r²SCAN predicts that Sc3SiTe2 (#12) has a field gradient Vzz (Si) of 0.04 ×10²¹ V/m² and a field gradient's asymmetry (Si) of 0.39. r²SCAN predicts that Ca3Ag7Zn4 (#12) has a unscreened plasma energy of free electrons of 4.89 eV, a least unscreened plasma energy over polarisations of 4.16 eV, a lowest plasmon of 4.15 eV, a width of clear window above plasmon of 0.00 eV, a plasmonic quality −ε1/ε2 at 633 nm of 1.7 and a sunlight absorbed by an opaque piece of 20 %. r²SCAN gives Ba6Fe25S27 (P-4m2) an electron density of states mass of 1.3 m_e, an effective density of conduction states at 300 K of 3.7e+19 per cm³, a distance to the next conduction band of its spin of 0.01 eV, a distance to the conduction bottom of the other spin of 0.17 eV, a hole mass of 11 m_e and a hole density of states mass of 9.0 m_e. r²SCAN predicts that MnPd7Te2 (#139) has a states at the Fermi level of 0.53 per eV per atom.